clean W(110), reaction HfCp(NMe2)3 → Hf(C5H5)(NMe2)2* + NMe2* (HfCp(NMe2)3 = (cyclopentadienyl)tris(dimethylamido)hafnium) at a full inhibitor layer of benzaldehyde (bound by benzaldehyde → C7H5O* + ½ H2; 2.0 per nm²), at a gas pressure of 10 Pa, in a 1.48 nm² simulation cell / transition-state theory on rev-vdW-DF2//r2SCAN+rVV10 (remark: not checked against measurements; from a constrained structure, not a true saddle; the inhibitors move aside, over an unknown barrier; with estimated vibrations) / log10 of the rate constant of the reaction from the adsorbed state in s⁻¹ (250 °C) -22.1
MgO(100) (clean surface), etch step CHF3(g) → CHF2 (on 1 Mg and 1 O) + F (on 1 Mg) (CHF3 breaking its C-F bond), cell area 1.41 nm² / HSE06-D3(BJ)//r2SCAN+rVV10 (remark: not checked against measurements) / adsorption energy before reaction (negative if bound) -0.33 eV / reaction energy (from the separated reactants to the product) -0.18 eV
bare Cu(111) surface relative to amorphous HfO2 with 6.7 OH nm⁻², initial uptake of (cyclopentadienyl)tris(dimethylamido)hafnium after the inhibitor butylphosphonic acid (100 Pa; a layer with a one-molecule gap in each cell wherever it stays), P_prec = 10 Pa / transition-state theory on r2SCAN+rVV10 (no better than guessing on published processes) (remark: this method missed its lab check on sticking probabilities; first steps on ideal surfaces, not a film's selectivity; one patch of a glass that a learned potential made; this approach missed its lab check on selectivity; uptake on Cu(111) is rough; uptake on HfO2 is rough) / log10 of the uptake rate on Cu(111) over that on HfO2 (150 °C) -19.5 / log10 of the uptake rate on Cu(111) over that on HfO2 (250 °C) -15.6 / log10 of the uptake rate on Cu(111) over that on HfO2 (350 °C) -12.3
the reaction MoO2Br2* + H* → MoO2Br* + HBr* on Si-terminated tetragonal MoSi2(112) / r2SCAN+rVV10//rev-vdW-DF2 (remark: the same calculation in rev-vdW-DF2 missed its lab check) / activation barrier from the separately adsorbed reactants 1.36 eV
borosilicate glass with a 4:15 molar ratio of boron to silicon (model composition Si30B8O72), one Ar atom / rev-vdW-DF2 on r2SCAN+rVV10 geometries (remark: not checked against measurements; the glass is a bond-switching model) / barrier to permeation (highest point of the easiest path through the glass, relative to the free gas, median over 5 cells) 1.04 eV / barrier to diffusion (highest point of the easiest path through the glass, relative to the lowest site, median over 5 cells) 1.29 eV
amorphous Ga-Zn-O with Ga:Zn = 1:5, Zn atom (bonded to 4 O; 3.38 Å from the defect) at an O vacancy (charge 0; the missing O was bonded to 2 Ga and 1 Zn; nearest metals Ga at 1.4 Å, Ga at 1.6 Å, Zn at 1.7 Å, Zn at 3.3 Å and Zn at 3.4 Å) / LAK on r2SCAN geometries (remark: such values missed their lab check; a learned potential made the glass) / quadrupole coupling C_Q of ⁶⁷Zn 15.5 MHz
gaseous SnMe(OMe), name: methoxo(methyl)tin / CCSD(T)//ωB97X-D3(BJ) (remark: not checked against measurements) / vertical ionization energy 8.44 eV / adiabatic ionization energy 8.14 eV / vertical electron affinity 0.53 eV / adiabatic electron affinity 0.68 eV / anion vertical detachment energy 0.87 eV
added Ag atom in a-Cu50Zr50, initially placed in the largest voids and relaxed, averaged over sites / RPBE on r2SCAN geometries (remark: not checked against measurements; a learned potential made the glass; other atoms move most in some hops) / solution energy at the easiest hop's saddle (against bulk Ag) 1.41 eV
diffusion of the Al self-interstitial along the metastable form of the coincidence interface of Al3Sc(111) with N-terminated wurtzite AlN(000-1), matched at 4:13 surface cells, rotated by 13.9°, AlN strained by 3.2% and 3.2% / RPBE (remark: the same calculation in r2SCAN missed its lab check; an idealized interface; the clean interface may be only metastable) / segregation energy from the same defect in bulk Al3Sc (negative if bound) -2.72 eV
CH3N(C)CHC on Co(0001) / r2SCAN+rVV10//rev-vdW-DF2 (remark: the same calculation in rev-vdW-DF2 missed its lab check) / formation energy (against CH4(g), NH3(g) and H2(g)) 5.82 eV
a shorted capacitor of wurtzite Al0.67Sc0.33N (0001) between N-ended HfN(111) electrodes, 8 cation planes thick, ordered alloy with zigzag chains of the rarer cation, rock-salt HfN strained to fit the film, abrupt single-domain model / LDA on r2SCAN+rVV10 geometries (remark: the same calculation in HSE06 missed its lab check; an electrode reconstructed) / electron barrier (interface that the polarization points away from) 1.59 eV / electron barrier (interface that the polarization points toward) 0.88 eV / hole barrier (interface that the polarization points away from) 1.00 eV / hole barrier (interface that the polarization points toward) 1.71 eV
SiBrCl on the Si-terminated (10-12) surface of TaSi2 / rev-vdW-DF2 / shortest bond from adsorbate Si to surface Si 2.40 Å / shortest bond from adsorbate Si to surface Ta 2.56 Å / Cl-Si bond length within the adsorbate 2.08 Å / Si-Br bond length within the adsorbate 2.26 Å